First-principles data

At the B3LYP-D4/C-PCM level, the first transition state in the aqueous cleavage of the Si-N bond of Si(OH)3-N(SiH3)2 (a cluster model of silicon nitride) by H2O2 (keeping its O-O bond) (3 further explicit waters, etchant at 1 mol/L, associative path; at this point: Si-O forms and H transfer) shows an internuclear distance of the scissile Si–N bond to the leaving group of 1.753 Å, a magnitude of the imaginary frequency ν‡ of 399 cm-1, an incipient Si–O bond length of 1.980 Å and a bond angle between the attacking and departing groups of 83 deg.
At the ωB97X-D3(BJ) level, the reactant complex of the gas-phase ligand exchange SiH(N(CH3)2)3 + Al(CH3)3 → SiH(CH3)(N(CH3)2)2 + Al(N(CH3)2)(CH3)2 (singlet) shows a d(Si–N) for the bond broken by the reaction of 1.81 Å, a silicon-nitrogen bond order from Mayer analysis for the bond that the reaction breaks of 0.86, a d(Al–C) for the bond broken by the reaction of 1.98 Å, an aluminum-carbon bond order from Mayer analysis for the bond that the reaction breaks of 1.02, a Si–C separation for the bond created by the reaction of 3.33 Å and a MBO of the Si–C bond that forms in the reaction of 0.07.
According to ωB97X-D3(BJ), the saddle point on the gas-phase silylation path Sn(N(CH$_3$)$_2$)4 + Si$_2$H$_6$ → Sn(N(CH$_3$)$_2$)3(SiH$_3$) + SiH$_3$N(CH$_3$)$_2$ (singlet path) has a d(Si–N) of the forming bond of 1.91 Å and a Mayer bond order of the forming Si-N bond of 0.66.
According to B3LYP-D4/C-PCM, the second transition state in the aqueous cleavage of the Si-N bond of Si(CH3)(OH)2-NHSiH3 (a cluster model of SiCN) by OH⁻ with N(CH3)4⁺ (3 further explicit waters, etchant at 1 mol/L, its parts already together, associative path; at this point: Si-N breaks and H transfer) has an internuclear distance of the scissile Si–N bond to the leaving group of 1.977 Å and a magnitude of the imaginary frequency ν‡ of 1087 cm-1.